Computed values

Task: estimate the PBE+D3(BJ) result for BiSb3Se3Te3 [Pm].
Answer: ΔE<sub>f</sub> -0.24 eV atom⁻¹

Task: estimate the r2SCAN result for CrMo<sub>3</sub>N<sub>4</sub> [P-6m2, no. 187] (remark: doubtful).
Answer: cell volume per atom 9.5 A^3/atom

Task: estimate the LDA result for a sheet of MoSTe [Cm, no. 8] (1L).
Answer: calculated energy band gap 1.38 eV

Q: What does rev-vdW-DF2 give for a neutral N vacancy defect (site 3 of 4) in Mo<sub>2</sub>TaN<sub>3</sub> [Pmm2, no. 25] (24-site supercell)?
A: The DOS within ~0.4 eV of E<sub>F</sub> is 0.403 states/eV per atom.

Task: estimate the r2SCAN+rVV10 result for Ta<sub>2</sub>HfC<sub>3</sub> (001) [Immm, no. 71] (14.4 Å thick).
Answer: vacuum work function 4.26 eV

Q: What does PBE give for NiPdSi<sub>2</sub> [Pmn2<sub>1</sub>, no. 31]?
A: The cell volume per atom is 13.7 A^3/atom.

Q: What does PET-OMat-S (machine-learned potential) give for rock-salt niobium(IV) carbide (001) (9.0 Å thick)?
A: The surface energy per unit area is 1.09 J m-2.
When NbC (Fm-3m) is measured, the mean surface energy is 2.35 J/m².

Task: estimate the PBE result for rock-salt magnesium selenide.
Answer: calculated energy band gap 1.75 eV
Measurements on MgSe (zinc blende, F-43m) find a band gap of 4.05 eV (300 K).

Q: What does PBE give for a neutral Be vacancy defect (site 2 of 3) in PtBe<sub>12</sub> [I4/mmm, no. 139] (52-site supercell)?
A: The DOS within ~0.4 eV of E<sub>F</sub> is 0.149 states/eV per atom.

Task: estimate the PBE result for a neutral S vacancy (site 1 of 5) in a sheet of In2Ga4SeS5 (36-atom cell) (remark: doubtful).
Answer: ionization energy 5.53 eV

Task: estimate the MS2 result for SiGe7 [R3] (remark: doubtful: it includes the strain energy of another functional's geometry).
Answer: ΔE<sub>f</sub> 0.15 eV atom⁻¹

Task: estimate the PBE+D3 result for Bi4Sb2Te9 [C2/m] (remark: doubtful: it includes the strain energy of another functional's geometry).
Answer: ΔE<sub>f</sub> -0.20 eV atom⁻¹

Q: What does LDA give for the (0001) surface of β-Ge3N4 [P63/m] (6.2 Å film)?
A: The electron affinity is 5.12 eV.

Q: What does PBEsol give for W<sub>4</sub>GeSi<sub>7</sub> [Amm2, no. 38]?
A: The DOS within ~0.4 eV of E<sub>F</sub> is 0.154 states/eV per atom.

Q: What does LDA give for a sheet of 1T-chromium ditelluride (1L) (remark: doubtful: it includes the strain energy of another functional's geometry)?
A: The ΔE<sub>f</sub> is 0.04 eV atom⁻¹.

Task: estimate the LDA result for magnesium tin nitride (11-20) [R3m, no. 160] (6.7 Å thick).
Answer: mean nearest-neighbour distance 1.989 Å, distance between the top and bottom atomic planes of the slab 5.210 Å and separation of the closest pair of atoms 1.923 Å